formula & symmetry & method & result \\
\hline
Sr$_2$AlSiP & P2$_1$/m, No. 11 & DFT-HSE06 & calculated smallest valence-to-conduction band separation at the same k-point 1.19 eV; calculated E$_g$^SOC 0.72 eV \\
Ba$_2$Pd$_3$As$_5$ & Ibam, No. 72 & DFT-r2SCAN & NN Pd–As separation 2.61 angstrom; NN Ba–As separation 3.21 angstrom \\
Ca$_2$AsN$_3$ & Cmce, No. 64 & DFT-r2SCAN & V$_{zz}$(As) -9.59 ×10²¹ V/m²; electric field gradient asymmetry η at the arsenic nucleus 0.77; size of the As NMR quadrupolar coupling C$_Q$ 72.1 MHz; highest NQR transition frequency for As 39.4 MHz \\
ZnInSnCl$_5$ & C2/c, No. 15 & r2SCAN+SOC & magnitude of the valence-band spin splitting 0.00 meV; k-linear spin-splitting coefficient of the valence band 0.00 eV Å; spin-splitting energy ΔE (CB) 0.00 meV; spin-splitting parameter α of the conduction band 0.00 eV Å \\